DFT results

CrTa2NbC4 (chromium tantalum niobium carbide) (#160), Sn substitutional on Nb (Sn_Nb), 1-in-4 replacement by DFT (r2SCAN) → substitutional energy 5.71 eV
D019 GaFe3, Co substitutional on Fe (Co_Fe), 1-in-18 replacement by DFT-PBEsol → substitutional energy -0.06 eV
In3GaPSb3 (R3m), Si substituting for P, 1 in 4 by DFT-PBEsol → substitutional energy 0.93 eV
AuSb2S2 (P-1), Cd substituting for Au, 1 in 6 by BEEF-vdW (remark: doubtful: it includes the strain energy of another functional's geometry) → substitutional energy 0.33 eV
intermetallic V2MoFe (#225), Ru substitutional on Fe (Ru_Fe), 1-in-8 replacement by SevenNet-0 (machine-learned potential) → substitutional energy -0.60 eV
wolframite-type WMgO4 (#13), Cu substitutional on Mg (Cu_Mg), 1-in-4 replacement by DFT (r2SCAN) → substitutional energy 5.34 eV
tetragonal CdCu2GeSe4, Sn substitutional on Ge (Sn_Ge), 1-in-8 replacement by DFT (r2SCAN) → substitutional energy -0.21 eV
Sn3TaSSe7 (#156), Y substitutional on Ta (Y_Ta), 1-in-4 replacement by OFR2 (remark: doubtful: it includes the strain energy of another functional's geometry) → substitutional energy -3.13 eV
RbNaMg2P2 (rubidium sodium magnesium phosphide) (#99), Ba substitutional on Rb (Ba_Rb), 1-in-8 replacement by r2SCAN+D3(BJ)-ATM → substitutional energy -0.05 eV
Mg2CdZn3S6 (magnesium cadmium zinc sulfide) (#8), Br substitutional on S (Br_S) (next to 2 Cd and 2 Zn), 1-in-12 replacement by hybrid DFT (HSE06) (remark: doubtful: it includes the strain energy of another functional's geometry) → substitutional energy 1.93 eV
Cu2InAlTe4 (copper indium aluminum telluride) (#82), Ge substitutional on In (Ge_In), 1-in-5 replacement by DFT (LDA) (remark: doubtful: it includes the strain energy of another functional's geometry) → substitutional energy 1.14 eV
Cd4HgS4Se (P1), Bi substituting for S (site 4 of 4), 1 in 12 by PET-OMat-S (machine-learned potential) → substitutional energy 2.03 eV